Computed values

Calculations on an H atom (neighbours Zn at 1.62 Å (which has 3 O), Zn at 1.70 Å (4 O); nearest O at 2.48 and 2.66 Å) at interstitial H (charge -1; as H on metal; nearest metals Zn at 1.6 Å, Zn at 1.7 Å, In at 3.2 Å, In at 3.4 Å and Zn at 3.4 Å) in InGaZnO4 (amorphous, low density, 5.53 g/cm³) with HSE06 on r²SCAN geometries (remark: such values missed their lab check, which had only other elements; a learned potential made the glass; usually not the lowest form at this charge) yield a ²H quadrupole coupling constant C_Q of 0.063 MHz and a quadrupolar asymmetry of 0.49.